At the PBE0@PBE level, GeSi2O6 (C222) shows a calculated VBM–CBM gap of 7.33 eV.